Crystal & Symmetry & System & Method & Remark & Magnetic moment [μ_B/atom] \\
\hline
AsBrFe2 & P-6m2 & at a pressure of 10 GPa & rev-vdW-DF2 & - & 0.8 \\
scandium iron germanide ScFeGe & P-62m & biaxial ε∥ = -0.5%, (10-10) plane & PBE & doubtful & 0.6 \\